First-principles data

According to r²SCAN on r²SCAN+rVV10 geometries, a surface O atom (bonded to 2 Al, and to B of the adsorbate; 0.1 Å below the adsorbate-free surface's top heavy atom; one of 3 alike) beside the adsorbed product of the step O-H* + (O)2BCl* → (O)3B* + HCl (earlier: BCl3 binds at O-H and loses Cl as HCl, then the grafted group loses Cl as HCl to another O-H) on hydroxylated α-Al2O3(0001), with 15.3 bridging OH per nm² (coverage 0.73 per nm²) (remark: the product may have lower forms) has a ground-state Bader charge of O of -1.64 e, a net Bader charge of the core-ionized oxygen atom, core-hole charge included of -0.93 e and a CLS_max − CLS_min for O 1s over like atoms (initial state) of 0.12 eV.
At the r²SCAN on r²SCAN+rVV10 geometries level, a surface O atom (bonded to H and Hf, and to Hf of the adsorbate; accepting an H bond from O, donating an H bond to O; 2.5 Å below the adsorbate-free surface's top heavy atom; one of 2 alike) beside the adsorbed product of the step O-H* + O-Hf(NMe2)3* → (O)2Hf(NMe2)2* + HNMe2 (earlier: Hf(NMe2)4 binds at O-H and loses NMe2 as HNMe2) on non-crystalline HfO<sub>2</sub> carrying 6.7 OH per nm² of surface (at a coverage of 0.84/nm²) (remark: one small patch, and a learned potential made the glass; the product may have lower forms) shows a ground-state Bader charge of O of -1.32 e, a net Bader charge of the core-ionized oxygen atom, core-hole charge included of -0.84 e and a CLS_max − CLS_min for O 1s over like atoms (initial state) of 0.06 eV.